DFT results

Pd2CuAg6 [C2/m] was studied in r²SCAN, where its plasma frequency equals 7.00 eV, its rms Fermi velocity equals 10.2 ×10⁵ m/s, its resistivity times mean free path equals 10.5 ×10⁻¹⁶ Ω m², its lowest plasma frequency equals 6.89 eV, its highest plasma frequency equals 7.10 eV and its resistivity times mean free path along best axis equals 9.97 ×10⁻¹⁶ Ω m². Within r²SCAN shifted to the HSE06 gap, Fe₂VSe₄ [Cm] is found to have a refractive index at 589 nm (nearly perpendicular to the bc plane) of 3.17, a refractive index at 589 nm (along b) of 3.47 and a refractive index at 589 nm (at 5° from c) of 3.61. Within r²SCAN+rVV10, KSmGeSe4 [P21] is found to have a nearest neighbours (Ge–Se) of 2.32 Å, a nearest neighbours (Sm–Se) of 2.96 Å and a nearest neighbours (K–Se) of 3.30 Å. Ti₃Co₂Pd [P4/mmm] was studied in r²SCAN, where its unscreened plasma energy of free electrons equals 3.35 eV, its least unscreened plasma energy over polarisations equals 1.08 eV, its lowest plasmon equals 14.31 eV, its sunlight absorbed by an opaque piece equals 44 %, its daylight through a 10 nm film equals 28 % and its width of hyperbolic range equals 0.00 eV. D024 TiPt₃ was studied in r²SCAN, where its electrons per atom (filled shells, Ti 3d) equals 2.7, its band centre from the Fermi level (filled shells, Ti 3d) equals -3.30 eV, its electrons per atom (filled shells, Pt 5d) equals 8.9 and its band centre from the Fermi level (filled shells, Pt 5d) equals -3.99 eV. BaAgAuZn [R3m] was studied in r²SCAN, where its field gradient Vzz (Ba) equals -9.75 ×10²¹ V/m², its field gradient's asymmetry (Ba) equals 0.00, its quadrupole coupling size (Ba) equals 55.7 MHz, its highest NQR line (Ba) equals 27.8 MHz, its field gradient Vzz (Ag) equals 11.3 ×10²¹ V/m² and its field gradient's asymmetry (Ag) equals 0.00. Within r²SCAN, Sc₇Zr₅ [Cm] is found to have a volume of 24.1 Å³/atom. BaAlSi [P6̄m2] was studied in r²SCAN, where its mean Bader basin volume (Ba) equals 29.4 Å³, its mean Bader basin volume (Al) equals 15.8 Å³ and its mean Bader basin volume (Si) equals 38.6 Å³. LaNiSb [F4̄3m] was studied in r²SCAN shifted to the HSE06 gap, where its direct absorption at 589 nm equals 52 per μm and its efficiency of an ideal solar cell 0.5 μm thick by direct absorption equals 10.8 %. Within r²SCAN+U+rVV10, MnB₂I₈ [C2/m] is found to have a nearest neighbours (B–I) of 2.22 Å and a nearest neighbours (Mn–I) of 2.86 Å. Within r²SCAN, Mg2ZnGa [P21/m] is found to have a volume of 18.4 Å³/atom. Within r²SCAN, ScHfGaGe₃ [Amm2] is found to have a quadrupole coupling size (Hf) of 231 MHz, a highest NQR line (Hf) of 49.5 MHz, a field gradient Vzz (Ga) of -4.75 ×10²¹ V/m², a field gradient's asymmetry (Ga) of 0.37, a quadrupole coupling size (Ga) of 19.6 MHz and a highest NQR line (Ga) of 10.0 MHz.